Within r²SCAN+rVV10 with HSE06 band edges, R-3m NaLuS2(0001) on P-3m1 SnSe2(0001) is found to have a valence offset (film less substrate) of 0.839 eV and a conduction offset (film less substrate) of 2.82 eV.
Within r²SCAN+rVV10, orthorhombic V2MoO8(010) on a cubic ZnS(110) substrate is found to have a work of separation of 0.714 J/m², a shortest distance across of 1.96 Å and an interface dipole of 0.458 eV.
Within r²SCAN+rVV10 with HSE06 band edges, P4bm Ba2TiSi2O8(110) on Pnma YCuS2(100) is found to have a valence offset (film less substrate) of -2.60 eV and a conduction offset (film less substrate) of 0.611 eV.
Within r²SCAN+rVV10 with HSE06 band edges, Fm-3m Na2Se(111) on R-3m CdCN2(11-20) is found to have a valence offset (film less substrate) of 0.153 eV and a conduction offset (film less substrate) of -0.497 eV.
Within r²SCAN+rVV10, cubic Pd(100) on a tetragonal ThSiO4(110) substrate, coincidence cell 2 is found to have a shortest distance across of 2.08 Å and an interface dipole of 0.372 eV.
Experimentally, the interface of GaAs with HfO2 has a valence band offset of 2.59 eV (GaAs's edge is the higher, film, HR-XPS core-level). Experimentally, the interface of HfO2 with GaAs has a conduction band offset of 1.9 eV (in size). HfO2(110) [Pca21]/cubic GaAs(110) was studied in r²SCAN+rVV10 with HSE06 band edges, where its valence offset (film less substrate) equals -3.61 eV and its conduction offset (film less substrate) equals 1.13 eV.
Within r²SCAN+rVV10 with HSE06 band edges, trigonal BaMg2Sb2(10-11)/hexagonal MoSe2(0001), coincidence cell 2 is found to have a valence offset (film less substrate) of 1.13 eV and a conduction offset (film less substrate) of 0.896 eV.
AlCr4 (space group I4/m) was studied in r²SCAN, where its bulk modulus equals 114 GPa.
Within r²SCAN+rVV10 with HSE06 band edges, P63/mmc Zr2N2S(0001) on F-43m InSb(111)A is found to have a valence offset (film less substrate) of -1.41 eV and a conduction offset (film less substrate) of -0.0665 eV.
NaNb6Te8 (space group P-3) was studied in r²SCAN, where its density equals 7.18 g/cm³, its energy above competing phases equals 21 meV/atom, its cohesive energy equals 4.44 eV/atom and its states at Fermi level equals 0.21 per eV per atom.
Within r²SCAN+rVV10 with HSE06 band edges, monoclinic BiO2(100)/orthorhombic Bi2TeO6(010) is found to have a valence offset (film less substrate) of -0.188 eV and a conduction offset (film less substrate) of -0.845 eV.
Within r²SCAN+rVV10 with HSE06 band edges, Pnnm RuAs2(010) on R-3c Al2O3(11-23) is found to have a valence offset (film less substrate) of 1.86 eV and a conduction offset (film less substrate) of -5.34 eV.
rhombohedral RbNdSe2(10-14)/rhombohedral RbTbSe2(10-14) was studied in r²SCAN+rVV10 with HSE06 band edges (remark: 4f levels left out), where its valence offset (film less substrate) equals -0.165 eV and its conduction offset (film less substrate) equals -0.195 eV.
the In0.1875Al0.8125As0.1875Sb0.8125–AlAs0.0625Sb0.9375 heterointerface on a (001) GaSb substrate was studied in HSE06 + spin-orbit coupling, where its electron barrier from the first layer into the second equals 0.00300 eV, its hole barrier from the first layer into the second equals 0.0419 eV, its calculated first layer's gap equals 1.46 eV and its calculated second layer's gap equals 1.50 eV.
Within r²SCAN+rVV10, tetragonal Sn(100) on a tetragonal TiAl3(001) substrate, coincidence cell 3 is found to have a work of separation of 2.38 J/m², a shortest distance across of 2.75 Å and a contact potential of -0.241 eV.
I4/mmm In(101) on P63/mmc WB2(10-12), fit 2 was studied in r²SCAN+rVV10, where its work of separation equals 2.06 J/m², its shortest distance across equals 2.44 Å and its contact potential equals -0.859 eV.
Within HSE06 with r²SCAN's spin-orbit shift, a HfSeS/MoO3 van der Waals heterostructure (remark: unreliable, as it has next to no gap) is found to have a calculated lower sheet's gap of 3.04 eV and a calculated upper sheet's gap of 1.41 eV.
hexagonal Hf(0001) on a rhombohedral YOF(0001) substrate was studied in r²SCAN+rVV10 (remark: this method failed a lab check: work of separation), where its work of separation equals 0.910 J/m².
A (211) slab of CsCl-type CaCd was studied in r²SCAN, where its work function equals 3.05 eV.
cubic Ag(111) on a tetragonal HfO2(100) substrate, coincidence cell 4 was studied in r²SCAN+rVV10 (remark: this method failed a lab check: work of separation), where its work of separation equals 0.978 J/m².
tetragonal CuAlTe2(001) on an orthorhombic Ba2In2O5(100) substrate was studied in r²SCAN+rVV10, where its shortest distance across equals 1.71 Å.
Within r²SCAN+rVV10 with HSE06 band edges, Pm-3m Pd3Sn(100) on Fd-3m Ge(100) (remark: this method failed a lab check: a barrier's change between two metals on one substrate) is found to have an electron barrier of 0.577 eV and a hole barrier of 0.0938 eV.
Within r²SCAN+rVV10, a Pt(100) contact to monolayer GeS (remark: the sheet didn't stay whole) is found to have a unrelaxed work of separation of 3.33 J/m², a spacing of 1.76 Å, a work function of the contact of 5.81 eV and a change of vacuum level on adding the sheet of -1.58 eV.
P-3m1 TiSe2(0001) on I-42d ZnGeP2(101) was studied in r²SCAN+rVV10 with HSE06 band edges (remark: this method failed a lab check: a barrier's change between two metals on one substrate), where its electron barrier equals 1.45 eV and its hole barrier equals 0.419 eV.